DFT results

Experimentally, bulk CdTe (cubic, F-43m) has a band gap of 1.44 eV (direct). The (110) face of sphalerite-type cadmium telluride (d_slab = 11.4 Å) was studied in HSE06@PBE, where its theoretical bandgap energy equals 2.01 eV.
The (11-20) face of ZrMoN2 (P-6m2, No. 187) (d_slab = 4.5 Å) was studied in r²SCAN (remark: doubtful: so small a gap may close between the k-points), where its theoretical bandgap energy equals 0.07 eV.
InGaAl2O6 (Cm, No. 8) was studied in HSE06@PBE, where its theoretical bandgap energy equals 4.48 eV.
Within PBE0@PBE, GaBi2AlO6 (R3, No. 146) is found to have a theoretical bandgap energy of 4.73 eV.
The (111) surface of fluorite-type CoSi2 (Fm-3m) (12.4 Å film) was studied in GGA-PBE, where its theoretical bandgap energy equals 0.00 eV.
Within HSE, Bi2ScSbS3Te3 (Cm, No. 8) is found to have a theoretical bandgap energy of 0.99 eV.
Within PBE0@PBE, the (110) surface of MgCdSe2 (I-42d) (10.6 Å film) is found to have a theoretical bandgap energy of 3.52 eV.
The (010) face of CrVP2 (Imm2, No. 44) (d_slab = 9.4 Å) was studied in DFT-LDA (remark: doubtful), where its theoretical bandgap energy equals 0.00 eV.
Within HSE, the (001) face of SnGeSi (C2/m, No. 12) (hydrogen-terminated film, 16.0 Å thick) is found to have a theoretical bandgap energy of 1.22 eV.
The (010) surface of TaNb (Cmme) (7.0 Å film) was studied in GGA-PBE, where its theoretical bandgap energy equals 0.00 eV.
Within GGA-PBE, the (11-20) face of lithium niobate-type zinc metagermanate (d_slab = 7.6 Å) is found to have a theoretical bandgap energy of 1.54 eV.
Within PBE+D3(BJ), a 2D slab of MoSTe (R3m, No. 160) (2L) (remark: doubtful: the gap is so narrow that the bands may be crossed or inverted) is found to have a theoretical bandgap energy of 0.02 eV.